[r²SCAN+rVV10] Cs3ScAs2 [Ibam]: electrons per atom (filled shells, Cs 5p) = 5.9, band centre from the valence band top (filled shells, Cs 5p) = -9.84 eV, electrons per atom (filled shells, Sc 3d) = 1.7, electrons per atom (filled shells, As 4s) = 1.7, band centre from the valence band top (filled shells, As 4s) = -9.18 eV, electrons per atom (filled shells, As 4p) = 4.5
[r2SCAN meta-GGA] BaMg6Si2 [P4/mmm] (remark: metallic, and in good metals electrons carry most of the heat): bulk over shear modulus = 1.30, longitudinal sound speed = 5.92 km/s, transverse sound speed = 3.65 km/s, mean sound speed = 4.02 km/s, Debye temperature = 418 K, minimum lattice thermal conductivity = 0.90 W/(m K)
[r²SCAN+rVV10] Bi2CuY [No. 129]: mean interband ε2 from 800 to 2500 nm = 23
[r2SCAN meta-GGA] Gd2Ge2O7 [No. 2]: computed band gap = 4.13 eV
[r2SCAN meta-GGA] Cs2UO9P2 [No. 59]: electrons per atom (filled shells, Cs 5p) = 6.0, band centre from the valence band top (filled shells, Cs 5p) = -5.74 eV, electrons per atom (filled shells, U 6d) = 1.7, band centre from the valence band top (filled shells, U 6d) = -3.45 eV, electrons per atom (filled shells, U 5f) = 2.6, band centre from the valence band top (filled shells, U 5f) = -1.72 eV
[r2SCAN meta-GGA] AlNi3Ti2 [No. 65]: interband ε2 (0.5 eV) = 83, interband ε2 (0.75 eV) = 39, interband ε2 (1 eV) = 30, interband ε2 (1.25 eV) = 18, interband ε2 (1.5 eV) = 15, interband ε2 (2 eV) = 12
[r2SCAN meta-GGA] Pt5Ni4 [No. 139]: computed band gap with spin-orbit coupling = 0.00 eV
[r2SCAN meta-GGA] ZrCu2Zn9 [P6/mmm]: field gradient Vzz (Zr) = -2.97 ×10²¹ V/m², field gradient's asymmetry (Zr) = 0.00, quadrupole coupling size (Zr) = 12.6 MHz, highest NQR line (Zr) = 3.79 MHz, field gradient Vzz (Cu) = 1.31 ×10²¹ V/m², field gradient's asymmetry (Cu) = 0.00
[r2SCAN meta-GGA] SnAuPr [No. 194]: states at the Fermi level per eV per atom of its element (Pr 5d) = 0.73, states at the Fermi level per eV per atom of its element (Au 5d) = 0.063, states at the Fermi level per eV per atom of its element (Sn 5s) = 0.009, states at the Fermi level per eV per atom of its element (Sn 5p) = 0.12
[r2SCAN meta-GGA] FeMoSi [No. 216]: mean Bader basin volume (Mo) = 14.4 Å³, mean Bader basin volume (Fe) = 12.6 Å³, mean Bader basin volume (Si) = 14.7 Å³
[r2SCAN meta-GGA] TcK2RbO4 [No. 121]: mean Bader charge (Rb) = 0.85 e, mean Bader charge (K) = 0.85 e, mean Bader charge (Tc) = 1.97 e, mean Bader charge (O) = -1.13 e
[r2SCAN meta-GGA] SnZnCu2S4 [No. 112]: electrons per atom (filled shells, Sn 5p) = 2.0, electrons per atom (filled shells, S 3p) = 4.9, band centre from the valence band top (filled shells, S 3p) = -4.19 eV